{"formula": "gaseous SnF2Br", "case": "name: bromodifluorotin", "xc": "PBE0-D3(BJ)//ωB97X-D3(BJ)", "remark": "not checked against measurements", "ionisation energy (vertical) [eV]": 10.22, "adiabatic ionization energy [eV]": 9.31, "vertical electron affinity [eV]": 3.32, "adiabatic EA [eV]": 3.98, "negative-ion vertical detachment energy [eV]": 4.37}